DFT results

Q: What does MS-PBEl give for the (10-10) surface of Pd6SnSb2 in P-62m (12.9 Å film) (remark: doubtful: it includes the strain energy of another functional's geometry)?
A: The surface energy per unit area is 1.05 J m-2.

Q: What does GGA-PBEsol give for a (100)-oriented surface of GaNbZr in I4/mmm, No. 139 (3.8 Å film)?
A: The surface energy per unit area is 2.23 J m-2.

Task: estimate the optB88-vdW result for a (001)-oriented surface of As₂HfNi in Pnma, No. 62 (19.4 Å film) (remark: doubtful: it includes the strain energy of another functional's geometry).
Answer: surface energy per unit area 1.47 J m-2

Task: estimate the SCAN+rVV10 result for a (110)-oriented surface of Ag₂LaY in P4/mmm, No. 123 (7.7 Å film) (remark: doubtful: it includes the strain energy of another functional's geometry).
Answer: surface energy per unit area 1.08 J m-2

Q: What does AM05 give for a (112̄0)-oriented surface of As₂CaCu₂Sr in P3̄m1, No. 164 (8.3 Å film) (remark: doubtful: it includes the strain energy of another functional's geometry)?
A: The surface energy per unit area is 1.07 J m-2.

Task: estimate the PET-OMat-S (machine-learned potential) result for a (010)-oriented surface of Sc₃SiTe₂ in C2/m, No. 12 (12.0 Å film).
Answer: surface energy per unit area 1.26 J m-2

Task: estimate the r²SCAN result for a (010)-oriented surface of O₃VZn in Cmcm, No. 63 (5.1 Å film).
Answer: surface energy per unit area 0.81 J m-2

Q: What does r²SCAN give for the (10-10) surface of ScS in P63/mmc (9.2 Å film)?
A: The surface energy per unit area is 0.98 J m-2.

Task: estimate the GGA-PBEsol result for a (100)-oriented surface of SiTbTi in P4/nmm, No. 129 (6.0 Å film).
Answer: surface energy per unit area 1.73 J m-2

Task: estimate the optB86b-vdW result for a (101)-oriented surface of Cu₂PSe₄ in I4̄2m, No. 121 (14.5 Å film) (remark: doubtful: it includes the strain energy of another functional's geometry).
Answer: surface energy per unit area 0.40 J m-2

Task: estimate the rev-vdW-DF2 result for a (112̄0)-oriented surface of AgBaPdZn in R3m, No. 160 (11.2 Å film) (remark: doubtful: it includes the strain energy of another functional's geometry).
Answer: surface energy per unit area 0.81 J m-2

Q: What does PET-OMat-S (machine-learned potential) give for a (010)-oriented surface of monoclinic FOSc in P2₁/c, No. 14 (7.7 Å film)?
A: The surface energy per unit area is 1.82 J m-2.

Task: estimate the GGA-PBEsol result for the (111) surface of TmAl3 in Pm-3m (7.2 Å film).
Answer: surface energy per unit area 1.42 J m-2

Q: What does r²SCAN give for a (100)-oriented surface of CN₅Nb₄Ta₂ in C2/m, No. 12 (16.9 Å film)?
A: The surface energy per unit area is 2.61 J m-2.

Task: estimate the PET-OMat-S (machine-learned potential) result for the (110) surface of Y5Bi4S in I4/m (20.4 Å film).
Answer: surface energy per unit area 0.69 J m-2

Q: What does HSE give for the (110) surface of Co2GaAl in Fm-3m (6.0 Å film) (remark: doubtful: it includes the strain energy of another functional's geometry)?
A: The surface energy per unit area is 2.20 J m-2.

Q: What does GGA-PBEsol give for a (010)-oriented surface of Mo₂TaW in Imm2, No. 44 (9.0 Å film)?
A: The surface energy per unit area is 3.19 J m-2.

Q: What does GGA-PBEsol give for a (001)-oriented surface of EuNiSi₂ in Cmcm, No. 63 (6.0 Å film) (remark: not the ground state)?
A: The surface energy per unit area is 1.52 J m-2.

Q: What does HSE give for a (001)-oriented surface of PRhTa in Pnma, No. 62 (14.3 Å film) (remark: doubtful: it includes the strain energy of another functional's geometry)?
A: The surface energy per unit area is 2.39 J m-2.

Q: What does r2SCAN+D3(BJ) give for a (112̄0)-oriented surface of AlAsCaO in P6₃mc, No. 186 (9.7 Å film)?
A: The surface energy per unit area is 1.07 J m-2.

Q: What does r²SCAN give for the (110) surface of Zr4AgZn in P4/mmm (9.2 Å film)?
A: The surface energy per unit area is 1.78 J m-2.

Q: What does GGA-PBEsol give for the (10-10) surface of CaCuSn in P-62m (6.4 Å film)?
A: The surface energy per unit area is 1.00 J m-2.

Q: What does EAM (force field) give for a (100)-oriented surface of AgCo₂Ni in I4/mmm, No. 139 (7.1 Å film)?
A: The surface energy per unit area is 1.51 J m-2.

Task: estimate the vdW-DF3-opt2 result for a (100)-oriented surface of In₃Ru in P4₂/mnm, No. 136 (7.0 Å film) (remark: doubtful: it includes the strain energy of another functional's geometry).
Answer: surface energy per unit area 1.46 J m-2